Calculated properties

Compound & Symmetry & System & Functional & Result \\
\hline
BiSb$_5$Te$_9$ & - & sheet, uniaxial Δa/a$_0$ = +2%, with a the shortest lattice vector & PBE+D3(BJ) & valence band maximum below the vacuum level 5.11 eV \\
IrCoSi2 & P21 & -2.4% uniaxial strain along [001] & DFT (PBE) & ΔE vs. the undeformed cell 3.871 meV per atom; applied uniaxial stress (σ > 0 for tension) -4.357 GPa \\